Q: What does DFT (r2SCAN) give for Ca2Co2As2N [C2/m]?
A: The Vzz(Ca) is -1.00 ×10²¹ V/m², the quadrupole asymmetry parameter for calcium is 0.31, the absolute value of the nuclear quadrupole coupling constant of calcium is 0.989 MHz, the highest Ca NQR frequency is 0.210 MHz, the Vzz(Co) is 3.86 ×10²¹ V/m² and the quadrupole asymmetry parameter for cobalt is 0.97.

Task: estimate the DFT (r2SCAN) result for MgAu2 [Cmcm].
Answer: Vzz(Mg) 0.15 ×10²¹ V/m², quadrupole asymmetry parameter for magnesium 0.02, absolute value of the nuclear quadrupole coupling constant of magnesium 0.727 MHz and highest Mg NQR frequency 0.218 MHz

Q: What does DFT (r2SCAN) give for monoclinic Cs1 F3 Na1 Rb1 [P21/m, no. 11]?
A: The Vzz(Cs) is 10.1 ×10²¹ V/m², the quadrupole asymmetry parameter for cesium is 0.16, the absolute value of the nuclear quadrupole coupling constant of cesium is 0.835 MHz, the highest Cs NQR frequency is 0.178 MHz, the Vzz(Rb) is -1.46 ×10²¹ V/m² and the quadrupole asymmetry parameter for rubidium is 0.55.

Task: estimate the r²SCAN+rVV10 result for monoclinic Bi2 K3 La1 S6 [C2/m, no. 12].
Answer: Vzz(La) 5.63 ×10²¹ V/m², quadrupole asymmetry parameter for lanthanum 0.03, absolute value of the nuclear quadrupole coupling constant of lanthanum 28.0 MHz, highest La NQR frequency 6.00 MHz, Vzz(Bi) -0.81 ×10²¹ V/m² and quadrupole asymmetry parameter for bismuth 0.08

Q: What does DFT (r2SCAN) give for Sc2CuAl3 [P63/mmc]?
A: The Vzz(Sc) is 0.23 ×10²¹ V/m², the quadrupole asymmetry parameter for scandium is 0.00, the absolute value of the nuclear quadrupole coupling constant of scandium is 1.20 MHz, the highest Sc NQR frequency is 0.257 MHz, the Vzz(Cu) is 1.50 ×10²¹ V/m² and the quadrupole asymmetry parameter for copper is 0.00.

Task: estimate the r²SCAN+U result for tetragonal Ba5 Mn4 O21 Sm8 [I4/m, no. 87].
Answer: Vzz(Mn) 3.94 ×10²¹ V/m², quadrupole asymmetry parameter for manganese 0.14, absolute value of the nuclear quadrupole coupling constant of manganese 31.5 MHz and highest Mn NQR frequency 9.40 MHz

Q: What does r²SCAN+rVV10 give for tetragonal Al4 Hg1 Mn1 Se8 [P-4, no. 81]?
A: The Vzz(Mn) is 1.76 ×10²¹ V/m², the quadrupole asymmetry parameter for manganese is 0.00, the absolute value of the nuclear quadrupole coupling constant of manganese is 14.0 MHz and the highest Mn NQR frequency is 4.21 MHz.

Task: estimate the DFT (r2SCAN) result for tetragonal Fe1 Rh2 Ta1 [P4/mmm, no. 123].
Answer: Vzz(Ta) -0.19 ×10²¹ V/m², quadrupole asymmetry parameter for tantalum 0.00, absolute value of the nuclear quadrupole coupling constant of tantalum 14.9 MHz, highest Ta NQR frequency 3.18 MHz, Vzz(Fe) 6.54 ×10²¹ V/m² and quadrupole asymmetry parameter for iron 0.00

Task: estimate the DFT (r2SCAN) result for hexagonal As2 Au1 Hf6 [P-62m, no. 189].
Answer: Vzz(As) 0.19 ×10²¹ V/m², quadrupole asymmetry parameter for arsenic 0.00, absolute value of the nuclear quadrupole coupling constant of arsenic 1.40 MHz and highest As NQR frequency 0.700 MHz

Task: estimate the r²SCAN+U result for KLiMn2Si4O12 [C2/m].
Answer: Vzz(Si) -2.19 ×10²¹ V/m² and quadrupole asymmetry parameter for silicon 0.20

Task: estimate the DFT (r2SCAN) result for monoclinic Ge2 Ni1 Zr2 [C2/m, no. 12].
Answer: Vzz(Ni) -1.86 ×10²¹ V/m², quadrupole asymmetry parameter for nickel 0.81, absolute value of the nuclear quadrupole coupling constant of nickel 7.28 MHz and highest Ni NQR frequency 4.02 MHz

Task: estimate the DFT (r2SCAN) result for tetragonal V1 W2 [I4/mmm, no. 139].
Answer: Vzz(V) 0.28 ×10²¹ V/m², quadrupole asymmetry parameter for vanadium 0.00, absolute value of the nuclear quadrupole coupling constant of vanadium 0.356 MHz, highest V NQR frequency 0.076 MHz, Vzz(W) -1.12 ×10²¹ V/m² and quadrupole asymmetry parameter for tungsten 0.00

Task: estimate the DFT (r2SCAN) result for YPd2Ag3 [P6/mmm].
Answer: Vzz(Ag) 9.56 ×10²¹ V/m² and quadrupole asymmetry parameter for silver 0.57

Task: estimate the DFT (r2SCAN) result for MnNiPtAl [I-4m2].
Answer: Vzz(Mn) -0.69 ×10²¹ V/m², quadrupole asymmetry parameter for manganese 0.00, absolute value of the nuclear quadrupole coupling constant of manganese 5.47 MHz, highest Mn NQR frequency 1.64 MHz, Vzz(Ni) -2.83 ×10²¹ V/m² and quadrupole asymmetry parameter for nickel 0.00

Task: estimate the DFT (r2SCAN) result for tetragonal Co3 Ni1 Sc4 [P4/mmm, no. 123].
Answer: Vzz(Sc) -0.17 ×10²¹ V/m², quadrupole asymmetry parameter for scandium 0.64, absolute value of the nuclear quadrupole coupling constant of scandium 0.909 MHz, highest Sc NQR frequency 0.186 MHz, Vzz(Ni) 0.88 ×10²¹ V/m² and quadrupole asymmetry parameter for nickel 0.00

Q: What does DFT (r2SCAN) give for orthorhombic In2 Ir2 La5 [Cmce, no. 64]?
A: The Vzz(In) is 14.7 ×10²¹ V/m², the quadrupole asymmetry parameter for indium is 0.47, the absolute value of the nuclear quadrupole coupling constant of indium is 275 MHz and the highest In NQR frequency is 45.0 MHz.

Q: What does r²SCAN+U give for MnInPuCl6 [P-31c]?
A: The Vzz(Mn) is -0.152 ×10²¹ V/m², the quadrupole asymmetry parameter for manganese is 0.85, the absolute value of the nuclear quadrupole coupling constant of manganese is 1.21 MHz, the highest Mn NQR frequency is 0.329 MHz, the Vzz(In) is -0.89 ×10²¹ V/m² and the quadrupole asymmetry parameter for indium is 0.29.

Task: estimate the DFT (r2SCAN) result for tetragonal Bi1 Mg4 [I4/m, no. 87].
Answer: Vzz(Mg) -0.59 ×10²¹ V/m², quadrupole asymmetry parameter for magnesium 0.96, absolute value of the nuclear quadrupole coupling constant of magnesium 2.85 MHz, highest Mg NQR frequency 0.759 MHz, Vzz(Bi) -15.0 ×10²¹ V/m² and quadrupole asymmetry parameter for bismuth 0.00

Task: estimate the DFT (r2SCAN) result for tetragonal Be12 W1 [I4/mmm, no. 139].
Answer: Vzz(W) -19.8 ×10²¹ V/m² and quadrupole asymmetry parameter for tungsten 0.00

Task: estimate the DFT (r2SCAN) result for Rh6Be5As [Cmmm].
Answer: Vzz(As) 1.64 ×10²¹ V/m², quadrupole asymmetry parameter for arsenic 0.16, absolute value of the nuclear quadrupole coupling constant of arsenic 12.3 MHz and highest As NQR frequency 6.20 MHz

Task: estimate the DFT (r2SCAN) result for hexagonal Ag2 Ca1 Zn3 [P6/mmm, no. 191].
Answer: Vzz(Zn) 4.57 ×10²¹ V/m², quadrupole asymmetry parameter for zinc 0.48, absolute value of the nuclear quadrupole coupling constant of zinc 13.5 MHz and highest Zn NQR frequency 3.88 MHz

Task: estimate the DFT (r2SCAN) result for orthorhombic Ga1 In5 La6 [Cmmm, no. 65].
Answer: Vzz(Ga) 0.54 ×10²¹ V/m², quadrupole asymmetry parameter for gallium 0.06, absolute value of the nuclear quadrupole coupling constant of gallium 2.24 MHz and highest Ga NQR frequency 1.12 MHz

Task: estimate the DFT (r2SCAN) result for tetragonal Mn1 Ni1 Pd2 [P4/mmm, no. 123].
Answer: Vzz(Mn) -0.75 ×10²¹ V/m², quadrupole asymmetry parameter for manganese 0.00, absolute value of the nuclear quadrupole coupling constant of manganese 5.97 MHz, highest Mn NQR frequency 1.79 MHz, Vzz(Ni) 2.14 ×10²¹ V/m² and quadrupole asymmetry parameter for nickel 0.00

Q: What does DFT (r2SCAN) give for rhombohedral Ca2 Cu1 Rh3 [R-3m, no. 166]?
A: The Vzz(Ca) is -0.55 ×10²¹ V/m², the quadrupole asymmetry parameter for calcium is 0.00, the absolute value of the nuclear quadrupole coupling constant of calcium is 0.543 MHz, the highest Ca NQR frequency is 0.116 MHz, the Vzz(Rh) is 4.53 ×10²¹ V/m² and the quadrupole asymmetry parameter for rhodium is 0.67.